[r²SCAN] Ni2Si (space group Pnma), S trapped at a vacancy of Si, S next to 9 Ni, including the vacancy's formation, S taken from S2 gas, removed Si referred to the pure element (remark: not checked against measurements): solution energy (without zero-point energy) = 1.27 eV, solution energy (with zero-point energy) = 1.30 eV
[rev-vdW-DF2] Ru substituting for Co at the coincidence interface of Si-terminated CoSi2(111) with two sheets of graphene, one solute per 1.10 nm² of interface, 3:7 surface-cell match, rotation angle 10.9°, graphene under 0.1% and 0.1% in-plane strain (remark: not checked against measurements; an idealized interface, with no sites tried inside the graphene): segregation energy from a substitutional site in bulk CoSi2 (negative if bound) (most stable site) = -0.41 eV
[PBE0-D3(BJ)//ωB97X-D3(BJ)] homogeneous gas reaction AlH(CH3)2 + O → AlH(CH2)(CH3) + OH (abstraction by O): reaction enthalpy at 298 K = -23.7 kJ/mol
[HSE06 ΔSCF] orthorhombic Hf0.5Zr0.5O2(100) on amorphous SiO2, Zr atom (bonded to 6 O at 2.02 to 2.52 Å and 1 F at 2.12 Å; bonded to the added F; 1.4 Å into the orthorhombic Hf0.5Zr0.5O2 from the interface) at an O vacancy with added F (charge +1; 0.4 Å into the orthorhombic Hf0.5Zr0.5O2 from the interface) in a stack (remark: atoms' shifts narrowly missed their lab check; one small model of the interface; the alloy is an ordered stand-in): core-level Zr 3d binding-energy shift (relative to the mean line inside the orthorhombic Hf0.5Zr0.5O2 without the defect) = 0.79 eV
[PBEsol ΔSCF on r2SCAN+rVV10 geometries] clean (0001) surface of hexagonal La2O3, N atom (bonded to 2 C and Hf, and to La of the surface; one of 3 alike) of intact adsorbed HfCp(NMe2)3, coverage = 0.83/nm2 (remark: not checked against measurements; a little less sure, as it converged slowly): core-level N 1s binding-energy shift (relative to N bonded to 2 C and Hf in gaseous HfCp(NMe2)3, a mean over 3 such atoms) = -0.50 eV
[DD-PBE0] H interstitial in 3:1:2 (In:W:Zn) amorphous In-W-Zn oxide, realization no. 3 of the 155-atom cell, electron chemical potential at the CBM, atomic reference ½H2 (remark: a learned potential made the glass; the activation energy is too high, to judge by measurements on In-Ga-Zn oxides): lowest formation energy plus long-range migration barrier (charge +1) = 0.88 eV
[binary-encounter-Bethe (BEB) theory on G0W0 levels//ωB97X-D3(BJ)] gaseous Ge(NMe2)3, name: tris(dimethylamido)germanium (remark: not checked against measurements): electron-impact ionization rate coefficient (Maxwellian electrons, kT = 2 eV) = 1.5e-15 m³/s, electron-impact ionization rate coefficient (Maxwellian electrons, kT = 3 eV) = 9e-15 m³/s, electron-impact ionization rate coefficient (Maxwellian electrons, kT = 5 eV) = 4.8e-14 m³/s, electron-impact ionization rate coefficient (Maxwellian electrons, kT = 10 eV) = 2.3e-13 m³/s
[r2SCAN+rVV10] pristine GaN(10-10), Cl atom (bonded to Ga of the surface) of reacted AlCl3 (split into AlCl2 (on Ga and N) and Cl (on Ga)), coverage = 1.01/nm2 (remark: other products may be lower): bond length Cl-Ga (to the surface) = 2.22 Å, height above the adsorbate-free surface's top heavy atom = 2.0 Å